* monoclinic HfO2 (#14), tungsten–vacancy defect pair (WHf–VO), occupying the O(3 Hf, mean 2.08 Å) site, net magnetization 2 μB in charge state +2 and 1 μB in charge state +1, metastable configuration in charge states +2 and +1: HISS (remark: from an extrapolated curve; such barriers missed their lab check, and real ones can be far lower) classical electron-capture energy barrier from the crossing of the configuration-coordinate curves, initial charge +2 0.48 eV